| formula | symmetry | case | method | remark | result | lab value |
|---|---|---|---|---|---|---|
| SrAgSF | P4/nmm | -2.4% uniaxial strain along [001] | PBEsol+D3(BJ) | - | calculated band gap 1.45 eV | - |
| cadmium tin arsenide (CdSnAs2) | P-4m2 | - | r²SCAN+D3(BJ) | - | shear modulus (Hill average) 24.91 GPa; Young's modulus (Hill average) 65.47 GPa; energy relative to the I-42d structure 25.57 meV/atom; Poisson's ratio (Hill average) 0.314; longitudinal speed of sound in a polycrystal 4.027 km/s; transverse speed of sound in a polycrystal 2.096 km/s | CdSnAs2 (I-42d): Young's modulus = 75 GPa, transverse speed of sound = 2.06 km/s |
| VNi2 | I4/mmm | on the lattice of TaNi2 | GGA-PBE | - | lowest optical phonon at the zone centre (negative if imaginary) 143.3 cm⁻¹ | - |
| tantalum vanadium oxide (Ta3VO10) | Pm | at 5 GPa | GGA-PBEsol | - | volume 13.0 Å³ per atom | - |
| BiSbS3 | - | 2D slab, +1.5% uniaxial strain in its plane, at right angles to a shortest lattice vector, other dimensions held | HSE06@PBE | doubtful | electron affinity 5.08 eV | - |
| CsPbBr2Cl | P4/mmm | -1.6% biaxial strain in the (100) plane | WC | - | volume 38.3 Å³ per atom | - |
| copper manganese vanadium telluride (CuMnV2Te7) | C2 | - | r²SCAN+rVV10 | - | magnetic moment 0.45 μB per atom | - |
| gallium phosphide (GaP) | P-6m2 | - | rev-vdW-DF2 | - | elastic constant C33 17.08 GPa; elastic constant C44 7.37 GPa; Poisson's ratio (Hill average) 0.269 | GaP (zincblende, F-43m): Poisson's ratio = 0.307 |